First-principles data

Formula	Space group	System	Functional	Remark	Result
C54 TiGe2	-	axes labelled so that c > b > a	RPBE	not checked against measurements	square of the intraband plasma energy along the a axis 23.1 eV²; (ħω_p,b)² 21.9 eV²; c-axis Drude plasma energy squared 21.2 eV²
CuMg2	Fddd	axes labelled so that c > b > a	GGA-PBEsol	not checked against measurements	square of the intraband plasma energy along the a axis 40.5 eV²; (ħω_p,b)² 33.8 eV²; c-axis Drude plasma energy squared 28.6 eV²
ordered PtCd0.5Zn0.5	P4/mmm	-	r²SCAN	not checked against measurements	square of the intraband plasma energy along the a axis 45.2 eV²; c-axis Drude plasma energy squared 64.0 eV²
CrB-type VB	-	-	GGA-PBEsol	not checked against measurements	square of the intraband plasma energy along the a axis 12.7 eV²; (ħω_p,b)² 20.5 eV²; c-axis Drude plasma energy squared 19.8 eV²
InTi2C MAX phase	-	-	GGA-PBEsol	not checked against measurements	square of the intraband plasma energy along the a axis 17.2 eV²; c-axis Drude plasma energy squared 3.38 eV²
L21 AlTiCu2	-	-	RPBE	not checked against measurements	(ħω_p)² 20.6 eV²
CuNi2Ti	Pmmn	a < b setting	r²SCAN	not checked against measurements	square of the intraband plasma energy along the a axis 23.7 eV²; (ħω_p,b)² 20.3 eV²; c-axis Drude plasma energy squared 9.65 eV²
hcp Re	-	-	r²SCAN+SOC	not checked against measurements; the lattice has imaginary phonons at 295 K in one or more functionals	square of the intraband plasma energy along the a axis 36.8 eV²; c-axis Drude plasma energy squared 45.1 eV²
Ni2LaSi	R-3m	-	r²SCAN	not checked against measurements	square of the intraband plasma energy along the a axis 31.9 eV²; c-axis Drude plasma energy squared 10.2 eV²
PtAg3	Pm-3m	-	r²SCAN+SOC	not checked against measurements	(ħω_p)² 45.0 eV²
SrAg2Si2	I4/mmm	-	r²SCAN	not checked against measurements	square of the intraband plasma energy along the a axis 25.1 eV²; c-axis Drude plasma energy squared 35.9 eV²
Ni3Li5N3	P-62m	-	RPBE	not checked against measurements	square of the intraband plasma energy along the a axis 1.32 eV²; c-axis Drude plasma energy squared 66.0 eV²
Nb2B3	Cmcm	-	r²SCAN	not checked against measurements	square of the intraband plasma energy along the a axis 32.4 eV²; (ħω_p,b)² 23.1 eV²; c-axis Drude plasma energy squared 40.8 eV²
antifluorite Rh2P	-	-	r²SCAN+SOC	not checked against measurements	(ħω_p)² 46.3 eV²
Ta2AlC MAX phase	P63/mmc	-	GGA-PBEsol	not checked against measurements	square of the intraband plasma energy along the a axis 33.4 eV²; c-axis Drude plasma energy squared 6.70 eV²
β′-AgZn	Pm-3m	-	RPBE	not checked against measurements	(ħω_p)² 84.1 eV²